DFT results

crystal & system & functional & remark & change in transition-state energy on inhibition, inhibited minus uninhibited, most favourable site on each surface [eV] \\
\hline
model Ru native oxide: disordered RuO2 overlayer on Ru(0001), 3.8 OH per nm² & reaction Ru(EtCp)2 → C14H17Ru* + H* (by C-H scission; Ru(EtCp)2 = bis(ethylcyclopentadienyl)ruthenium) at a full inhibitor layer of (dimethylamino)trimethylsilane (bound by SiMe3(NMe2) + H* → SiC3H9* + C2H7N; 2.5 per nm²), 1.57 nm² cell & r2SCAN+rVV10 & not checked against measurements; from a constrained structure, not a true saddle; one patch of a glass that a learned potential made & 2.20 \\
a-Al2O3 with an OH site density of 7.2 sites/nm² & reaction O-H* + MoF6 → O-MoF5* + HF at a full inhibitor layer of bis(dimethylamino)dimethylsilane (bound by SiMe2(NMe2)2 + H* → SiC4H12N* + C2H7N; 1.8 per nm²), less one molecule per cell,, 1.11 nm² cell & HSE06-D3(BJ)//r2SCAN+rVV10 & not checked against measurements; one patch of a glass that a learned potential made; the slab has a lower form & 0.08 \\